Calculated properties

## HfNi$_{2}$ZnAl$_{4}$ (I4/mmm, No. 139)
DFT (r2SCAN) results
cell parameter a: 3.971 Å
lattice constant c: 14.40 Å

## PrTlMo$_{2}$O$_{8}$ (P4/nnc, No. 126), W on the Mo site, 1/4 substitution
DFT (PBEsol) results
total spin magnetic moment of the cell: 4 μB
highest spin magnetic moment among all atomic sites: 1.856 μB